Within vdW-DF2, a monoclinic zinc antimonide ZnSb2(001) slab (P21/c, no. 14) (8.6 Å film) is found to have an electron affinity (EA) of 3.9 eV.

Within r2SCAN+rVV10, a two-dimensional (2D) nanosheet of rhombohedral indium gallium selenide In7GaSe8 (R3m, no. 160) (1 layer) (remark: doubtful) is found to have an electron affinity (EA) of 4.2 eV.

Within AM05, a quartz-type GeO2(10-11) slab (13.8 Å film) is found to have an electron affinity (EA) of 6.7 eV.

Within HSE06, a (0001)-oriented film of lanthanum bromide LaBr3 (about 11 Å thick, with Cl for the outermost Br) is found to have an electron affinity (EA) of 2.5 eV.

Within PBEsol, an orthorhombic barium selenide BaSe3(001) slab (Cmcm, no. 63) (11.7 Å film) is found to have an electron affinity (EA) of 4.0 eV.

Within r2SCAN+D3(BJ), the (100) surface of Fr5Br4I (Immm) (7.9 Å film) is found to have an electron affinity (EA) of 1.5 eV.

Within vdW-DF-C09, the (010) surface of TlCdSb (Pnma) (4.9 Å film) is found to have an electron affinity (EA) of 3.4 eV.

Within HSE06, a monoclinic CoPS(010) slab (P21/c, no. 14) (5.3 Å film) is found to have an electron affinity (EA) of 4.4 eV.

Within LDA, a two-dimensional (2D) nanosheet of monoclinic InSiS3 (C2/m, no. 12) (2 layers) is found to have an electron affinity (EA) of 4.7 eV.

a Si-III(110) slab (9.3 Å film, hydrogen-capped) was studied in LDA, where its electron affinity (EA) equals 4.2 eV.

Experiment gives Sb2Se3 (Pnma) an electron affinity of 4.15 eV. Within r²SCAN, a monoclinic Sb2Se3(010) slab (P21/m, no. 11) (6.0 Å film) is found to have an electron affinity (EA) of 4.8 eV.

a rhombohedral rubidium bismuth fluoride RbBiF6(11-20) slab (R-3, no. 148) (15.7 Å film) was studied in HSE06, where its electron affinity (EA) equals 6.1 eV.

Within HSE06, a hexagonal intermetallic BaGa3(10-11) slab (P63/mmc, no. 194) (3.6 Å film) is found to have an electron affinity (EA) of 3.5 eV.

Within r²SCAN, an orthorhombic strontium nickel fluoride SrNiF4(010) slab (Cmc21, no. 36) (14.3 Å film) (remark: not the ground state) is found to have an electron affinity (EA) of 3.5 eV.

a monoclinic cesium chloride CsCl2(010) slab (C2/m, no. 12) (4.7 Å film) was studied in HSE06, where its electron affinity (EA) equals 3.3 eV.

a triclinic SrPS4(010) slab (P-1, no. 2) (12.7 Å film) was studied in PBEsol, where its electron affinity (EA) equals 4.2 eV.

Within r2SCAN+D3(BJ), a tetragonal rubidium copper gold chloride Rb2CuAuCl6(100) slab (I4/mmm, no. 139) (10.5 Å film) is found to have an electron affinity (EA) of 5.6 eV.

a tetragonal La2PAs(110) slab (P4/mmm, no. 123) (12.1 Å film) was studied in r²SCAN, where its electron affinity (EA) equals 3.7 eV.

a tetragonal palladium chromium oxide PdCrO4(110) slab (I41md, no. 109) (4.5 Å film) was studied in PBEsol, where its electron affinity (EA) equals 6.0 eV.

The (100) surface of SnGeO4 (Pmmm) (7.6 Å film) was studied in LDA, where its electron affinity (EA) equals 6.4 eV.

a rhombohedral strontium nickel fluoride SrNiF6(11-20) slab (R-3m, no. 166) (10.7 Å film) was studied in r2SCAN-L, where its electron affinity (EA) equals 7.4 eV.

Within HISS, a rhombohedral Ba4SSe3(11-20) slab (R-3m, no. 166) (6.9 Å film) is found to have an electron affinity (EA) of 2.0 eV.

A sheet of ZrTiI4 was studied in r²SCAN, where its electron affinity (EA) equals 4.0 eV.

A sheet of PbAt2 (P63mc) (1 layer) was studied in SCAN, where its electron affinity (EA) equals 3.8 eV.